Simulation summary

We ran HISS on In vacancy with 3 added H atoms near the amorphous HfO$_2$/amorphous In$_2$O$_3$ interface (z = 3.0 Å into amorphous In$_2$O$_3$, with z = 0 at interface 1) (remark: one site in one model; includes a wider rearrangement of the stack; an unsure charge correction; the same calculation in HSE06 missed its lab check) and found that its E$_t$ − E$_v$ (+6/+2), a-In$_2$O$_3$ is 1.81 eV.